DFT results

Crystal; Symmetry; System; Theory; Remark; Smallest-magnitude principal component of A(²⁷Al) [MHz]; ²⁷Al principal hyperfine constant Aii (middle in magnitude) [MHz]; Principal ²⁷Al hyperfine coupling of largest magnitude [MHz]
wurtzite AlN; P63mc; Y on Al's site, charge +1, spin 1/2, about Cs symmetry, nucleus: Al with 4 N at 1.85 to 1.91 Å, 1.91 Å from the atom with the most spin, mean of 2 alike; HSE06 hybrid DFT; the isotropic part lacks core polarization; -25.0; -27.0; -27.5
θ-Al₂O₃; -; Al-site Si (Si_Al), charge 0, spin 1/2, on the Al site with 4 O at a mean 1.77 Å, about C1 symmetry, nucleus: Al with 6 O at 1.86 to 2.00 Å, 3.29 Å from the atom with the most spin; HSE06 hybrid DFT; "this charge is never the stable one; the isotropic part lacks core polarization"; 45.3; 45.3; 51.9